Computed values

formula & symmetry & case & theory & remark & result \\
\hline
Zr$_5$O$_2$N & C2/c, no. 15 & - & r2SCAN & - & theoretical density 6.94 g/cm3; formation energy with respect to competing phases 51 meV atom⁻¹; cohesive energy 6.80 eV per atom; density of states at the Fermi level 0.43 per eV per atom \\
Hf5B6 & Cmmm & - & r2SCAN, with independent particles & - & Im(ñ) of the film at 365 nm 2.01; real part of the film's complex refractive index at 365 nm 3.04 \\
Al$_2$SnTe & I$\bar{4}$2d, no. 122 & - & AMSET without the carriers' screening of phonons (r2SCAN's bands fitted to HSE06's, with spin-orbit coupling) & - & hole mobility at 900 K (AMSET) 43 cm2/V·s; (S²σ)_max for hole doping (AMSET, T = 900 K) 44.3 μW/(cm K²); p-type Seebeck coefficient S (10¹⁹ cm⁻³, 900 K, AMSET) 465 μV K⁻¹; peak p-type ZT at 900 K with an assumed lattice thermal conductivity 1.76; AMSET hole mobility along the second-best axis at 900 K 42 cm2/V·s; intrinsic hole–polar-phonon scattering rate at 900 K 54.1 per ps \\
FeIn$_3$Ti$_2$O$_{10}$ & P2$_1$, no. 4 & - & r2SCAN+U & without LO-TO splitting & highest-frequency Γ mode without LO–TO splitting 858 cm⁻¹ \\
Mg$_2$GeO$_4$ & Fd$\bar{3}$m, no. 227 & temperature: 300, mass of: Mg, mass: 100.0 & Boltzmann equation in r2SCAN, with Mg's mass set to 100 & - & orientation-averaged phonon thermal conductivity at 300 K from the Boltzmann transport equation using r²SCAN and a modified mass for one element 23.68 W/mK; r2SCAN Boltzmann-transport lattice thermal conductivity κ$_l$ along the best-conducting direction at 300 K after mass substitution on one element 23.68 W/mK; smallest principal component of the lattice thermal conductivity tensor at 300 K from the Boltzmann transport equation with r²SCAN and a modified mass for one element 23.68 W/mK; κ$_L$,max/κ$_L$,min at 300 K (r²SCAN, BTE, mass of one element modified) 1.00; isotopically pure average lattice thermal conductivity at 300 K (r2SCAN, BTE, one element's mass changed) 24.88 W/mK; average phonon linewidth-to-frequency ratio at 300 K from the r2SCAN Boltzmann transport equation with the mass of one element modified 1.40 % \\
Zr$_8$C$_4$N & R$\bar{3}$m, no. 166 & - & anisotropic Eliashberg theory in r2SCAN & - & anisotropic Eliashberg T$_c$ (r2SCAN, with any spin-orbit correction) 0.0 K \\
Ge$_2$Sb$_2$Se$_5$(0001) & P$\bar{3}$m1, no. 164 & - & r2SCAN+rVV10 & - & VBM depth below vacuum 5.29 eV \\
SnV2O6 & P42/mnm & temperature: 300 & r2SCAN & - & 4ph scattering rate Γ$_{4ph}$ normalised by the total rate for heat-carrying modes at 300 K (BTE with r2SCAN force constants) 10.1 %; mean free path above which phonons carry half of the heat at 300 K (Boltzmann transport, r²SCAN) 12.7 nm \\
La$_3$BiO$_6$ & R$\bar{3}$, no. 148 & - & r2SCAN & - & calculated band-gap energy 3.12 eV \\
Cd$_2$Si$_2$As$_3$P & C2, no. 5 & - & r2SCAN & - & r2SCAN high-frequency relative permittivity 10.88 \\
RhHgTl$_3$ & C2/m, no. 12 & - & linear response in PBEsol & - & λ$_e$-ph 0.66 \\
BeGa$_2$O$_4$ & Pnma, no. 62 & - & r2SCAN+U & - & a-axis lattice thermal conductivity κ$_{lat}$ at 300 K (r2SCAN+U, phonon BTE) 7.26 W/mK; b-axis lattice thermal conductivity κ$_l$ at T = 300 K from Boltzmann transport theory at the r²SCAN+U level 10.96 W/mK; c-axis lattice thermal conductivity at 300 K from the Boltzmann transport equation with r2SCAN+U 14.07 W/mK; largest principal value of the r2SCAN+U BTE lattice thermal conductivity tensor at 300 K 14.07 W/mK; phonon mean free path at 50% cumulative lattice thermal conductivity at 300 K (BTE, r2SCAN+U) 54.5 nm; average κ$_L$ at 300 K without isotope scattering (r2SCAN+U, phonon BTE) 10.88 W/mK \\
ScGaN$_2$ & Pna2$_1$, no. 33 & - & r2SCAN & - & calculated Kane parameter E$_p$ for the transition across the lowest direct bandgap 0.00 eV \\
CaCdSeS(10$\bar{1}$3) & P3m1, no. 156 & - & r2SCAN+rVV10 & - & surface energy per unit area 0.57 J m-2 \\
BaCu2Te2 & Pnma & - & r2SCAN & - & V/N 25.9 A^3/atom \\
Ba9In4 & I4/m & - & r2SCAN & - & plasma frequency anisotropy ω$_p$,mid/ω$_p$,max along the principal axes 1; planar-surface α$_s$ 50 %; visible light transmittance of a film 10 nm thick 39 %; Q$_{LSP}$ (−ε′/ε″) at 633 nm 0.10; reflectance at 633 nm 47 %; 633 nm reflectivity contrast between light polarizations 9 points \\
Dy2NiAs2 & P63/mmc & (10-12) surface, no spin & r2SCAN & - & surface energy per unit area 1.33 J m-2 \\
SrOsSi & P4/nmm & - & G0W0@r2SCAN & - & G0W0 electron lifetime at 2 eV 4.0 fs; inelastic mean free path of electrons at 2 eV from one-shot GW 1.6 nm; inelastic mean free path of electrons at 5 eV from one-shot GW 0.6 nm; G0W0 quasiparticle lifetime of holes 2 eV below the Fermi level 3.4 fs; inelastic scattering length of holes at 2 eV in the G0W0 approximation 1.02 nm \\
BaNb$_2$O$_6$(100) & Pmma, no. 51 & - & r2SCAN & - & VBM depth below vacuum 6.08 eV \\
Tl$_2$Ti$_4$O$_9$ & C2/m, no. 12 & - & r2SCAN & - & net magnetization 0.00 μB/atom \\
Cu$_3$AsSe$_2$S$_2$ & C2, no. 5 & - & r2SCAN & - & shear modulus μ 30 GPa; elastic modulus (E) 80 GPa \\
Cr$_5$Se$_6$S$_2$ & P$\bar{3}$m1, no. 164 & - & r2SCAN, by a search for non-collinear orders & - & total magnetization from a noncollinear calculation 8.18 μB per formula unit \\
Al$_{10}$Si$_2$O$_{19}$ & Pm, no. 6 & - & r2SCAN & - & r2SCAN Boltzmann-transport lattice thermal conductivity κ$_l$ along the best-conducting direction at 300 K 35.48 W/mK \\
CrSI & Pmmn, no. 59 & - & r2SCAN+rVV10 & without scattering by spins & κ$_L$ along a at 300 K (BTE, r2SCAN) 14.94 W/mK; lattice thermal conductivity along the b axis at 300 K (BTE, r2SCAN) 11.09 W/mK; κ$_L$ along c at 300 K (r2SCAN-BTE) 0.98 W/mK; κ$_L$ (avg., isotopically pure, 300 K, r2SCAN-BTE) 9.08 W/mK; largest principal value of the lattice thermal conductivity tensor at 300 K from r²SCAN with van der Waals interactions 14.9 W/mK \\
AuSiP & R3m & - & r2SCAN+rVV10 & - & net magnetization 0.00 μB/atom \\
TmAgS$_2$ & I4$_1$md, no. 109 & - & r2SCANh & - & ΔE$_f$ -1.59 eV per atom \\
AgCuCdSiTe$_4$(103) & I$\bar{4}$, no. 82 & - & r2SCAN & - & surface energy per unit area 0.34 J m-2 \\
Mg$_2$GaSbN$_4$ & Pmn2$_1$, no. 31 & - & HSE06 & - & highest principal lattice thermal conductivity at 300 K from the Peierls–Boltzmann equation with the HSE06 hybrid functional 76.90 W/mK \\
beta-GaAlO$_3$ & - & temperature: 300 & Boltzmann equation in r2SCAN & - & average lattice thermal conductivity at 300 K (r2SCAN) 26.35 W/mK; lowest principal lattice thermal conductivity at 300 K from the phonon Boltzmann equation with r2SCAN force constants 19.41 W/mK; r2SCAN Boltzmann-transport lattice thermal conductivity anisotropy (highest/lowest direction) at 300 K 1.86; average phonon linewidth-to-frequency ratio at 300 K from the Boltzmann transport equation with r2SCAN 0.93 %; off-diagonal fraction κ$_{OD}$/κ$_L$ at 300 K (BTE, r2SCAN) 1.08 % \\
Ba$_4$Ti$_3$O$_{10}$ & Fmm2, no. 42 & - & r2SCAN & - & ΔE$_f$ -3.37 eV per atom \\
α-LiAlO2 & R-3m & - & HSE06 & - & high-frequency relative permittivity 2.90; lowest optical phonon frequency at Γ 247 cm⁻¹; highest optical phonon frequency for q → 0 including the nonanalytic term 861 cm⁻¹ \\
Ba$_3$SbO & Pm$\bar{3}$m, no. 221 & - & Eliashberg theory (on r2SCAN's linear response, with PBEsol's spin-orbit correction) & - & λ⟨ω²⟩ (r2SCAN, with any SOC correction) 73 meV²; logarithmic moment ω$_{log}$ of the Eliashberg spectral function at the r2SCAN level, after any spin-orbit correction 9.6 meV \\